First-principles data

Calculations on Cd3ZnS4 in R-3m (at 8 GPa) with DFT-r2SCAN yield an optical absorption threshold at 10 per micron of 3.261 eV, a reflectivity R(λ = 589 nm) of 25.80 %, a 589 nm refractive index of 3.064, an absorption index k at 589 nm of 0.010, a 193 nm refractive index of 1.701 and an absorption index k at 193 nm of 2.265.